Al2NiTi3Zr3 (space group Amm2, orthorhombic) by SevenNet-0 (machine-learned potential) => arithmetic mean of the Voigt and Reuss shear moduli 16.49 GPa, Hill-averaged Young's modulus 46.83 GPa, highest Γ-point phonon frequency of the simulation cell 275.1 cm^-1
Ga4Sb2AsP (space group P-42m) by PBEsol => arithmetic mean of the Voigt and Reuss shear moduli 37.04 GPa, Hill-averaged Young's modulus 92.57 GPa, highest Γ-point phonon frequency of the simulation cell 315.0 cm^-1, alloy formation enthalpy from the P-43m parent compounds Ga4As3P and Ga4Sb3P 18.39 meV per atom, VRH Poisson's ratio 0.249, empirically predicted hardness H_V 5.593 GPa
ordered Ti3Ta0.5Nb0.5Si4 (space group Cmmm, orthorhombic) by PET-OMAD-S (machine-learned potential) => arithmetic mean of the Voigt and Reuss shear moduli 51.20 GPa, Hill-averaged Young's modulus 137.0 GPa, highest Γ-point phonon frequency of the simulation cell 392.0 cm^-1, alloy formation enthalpy from the Pmmm parent compounds Ti3TaSi4 and Ti3NbSi4 -0.146 meV per atom
In3PAsSb (space group P3m1) by PBEsol (remark: doubtful) => arithmetic mean of the Voigt and Reuss shear moduli 21.69 GPa, Hill-averaged Young's modulus 57.19 GPa, elastic stiffness constant C11 82.56 GPa, elastic stiffness constant C12 42.39 GPa, elastic stiffness constant C13 30.66 GPa, elastic stiffness constant C33 100.4 GPa
Al2As5Ga4P (space group P1, triclinic) by MACE-MPA-0 (machine-learned potential) => arithmetic mean of the Voigt and Reuss shear moduli 35.17 GPa, Hill-averaged Young's modulus 91.33 GPa, highest Γ-point phonon frequency of the simulation cell 373.6 cm^-1, alloy formation enthalpy from the Cc parent compounds Ga2AlP3 and Ga2AlAs3 0.179 meV per atom, VRH Poisson's ratio 0.299, empirically predicted hardness H_V 5.310 GPa
In3Ga2Te3Se2 (space group C2/m) by PET-MAD-S 1.6 (machine-learned potential) => arithmetic mean of the Voigt and Reuss shear moduli 23.14 GPa, Hill-averaged Young's modulus 59.20 GPa, VRH Poisson's ratio 0.279
Ni3Pd (space group P4/mmm, tetragonal) by PET-OMat-S (machine-learned potential) => arithmetic mean of the Voigt and Reuss shear moduli 76.68 GPa, Hill-averaged Young's modulus 202.2 GPa, elastic stiffness constant C11 298.7 GPa, elastic stiffness constant C12 105.5 GPa, elastic stiffness constant C13 160.2 GPa, elastic stiffness constant C33 226.7 GPa
Al2As2InSb (space group P3m1, trigonal) by PET-OMat-S (machine-learned potential) => arithmetic mean of the Voigt and Reuss shear moduli 29.13 GPa, Hill-averaged Young's modulus 73.72 GPa, elastic stiffness constant C11 88.94 GPa, elastic stiffness constant C12 31.42 GPa, elastic stiffness constant C13 30.64 GPa, elastic stiffness constant C33 109.5 GPa
Sc3In2GaN6 (space group C2/m) by PBEsol => arithmetic mean of the Voigt and Reuss shear moduli 108.4 GPa, Hill-averaged Young's modulus 275.7 GPa, highest Γ-point phonon frequency of the simulation cell 610.4 cm^-1, alloy formation enthalpy from the R-3m parent compounds ScInN2 and ScGaN2 20.39 meV per atom, VRH Poisson's ratio 0.272, polycrystalline longitudinal sound velocity 7.397 km s⁻¹